Crystal, Symmetry, System, Method, Remark, Substitution energy E_sub [eV]
Hf5Al11, P4mm, "substitutional Sn on the Al site (Sn_{Al}) (site 2 of 7), site fraction 1/22", HSE06, doubtful: it includes the strain energy of another functional's geometry, 0.90
6R-TaSe2, -, "substitutional Ba on the Ta site (Ba_{Ta}) (site 2 of 2), site fraction 1/8", r2SCAN+D3(BJ), -, 2.45
VRh, P4/mmm, "substitutional W on the vanadium site (W_{V}), site fraction 1/16", PBEsol, -, 0.43
Hf2CoCu3Al2, P3m1, "substitutional Ni on the Cu site (Ni_{Cu}) (next to 3 Al, 3 Co, 1 Cu and 4 Hf), site fraction 1/12", LDA, doubtful: it includes the strain energy of another functional's geometry, -0.74